DFT results

Crystal; Symmetry; Method; Result
IrAgI4; #12; r2SCAN+rVV10; conduction-band effective mass 1.00 m_0
ZnAu6Ba12; #204; r²SCAN; calculated band gap Eg 0.00 eV
CrMn2O4; #15; r2SCAN+U; conduction-band effective mass 1.60 m_0
Y5Te5S2; #12; r2SCAN+rVV10; "Im ε_inter at ħω = 0.5 eV 5.7; Im ε_inter at ħω = 0.75 eV 4.1; Im ε_inter at ħω = 1 eV 4.3; Im ε_inter at ħω = 1.25 eV 3.3; Im ε_inter at ħω = 1.5 eV 1.7; Im ε_inter at ħω = 2 eV 1.3"
Fe2CaPN; #63; r²SCAN; DOS at the Fermi level 0.10 per eV per atom
HfCe2LiS5; #36; r²SCAN; density of states at the Fermi level with spin-orbit coupling 0.44 per eV per atom
NpHg3Se2Cl6; #12; r2SCAN+rVV10; V/N 28.4 A^3/atom
RhCu5; C2/m; r²SCAN; "elastic tensor component C44 81.4 GPa; elastic tensor component C55 49.8 GPa; elastic tensor component C66 92.1 GPa; elastic tensor component C15 35.9 GPa; elastic tensor component C25 -8.6 GPa; elastic tensor component C35 -30.8 GPa"
FeCoRb2Se4; #70; r2SCAN+rVV10; "Co NQCC (absolute value) 28.4 MHz; highest NQR transition frequency for Co 5.96 MHz; EFG tensor eigenvalue Vzz for Fe -1.32 ×10²¹ V/m²; η of the EFG at Fe 0.95; EFG tensor eigenvalue Vzz for Se -10.7 ×10²¹ V/m²; η of the EFG at Se 0.30"
IrGdH3; #63; r²SCAN; density of states at the Fermi level with spin-orbit coupling 0.08 per eV per atom
PuAl2Cl8; #15; r2SCAN+rVV10; "electron DOS mass mde 19 m_0; electron effective density of states (Nc) at 300 K 2e+21 per cm³; energy distance to the next-lowest conduction band with the same spin orientation 0.00 eV; energy separation to the opposite-spin conduction band minimum 0.63 eV; DOS effective mass m*_DOS (holes) 13 m_0; Nv at 300 K 1.2e+21 per cm³"
Mg3(OH)2F4; Pnnm; r2SCAN+SOC; "valence-band spin splitting Δv 0.00 meV; linear spin-splitting coefficient for holes 0.00 eV Å; conduction band spin-splitting energy 0.00 meV; CB spin-splitting coefficient α 0.00 eV Å"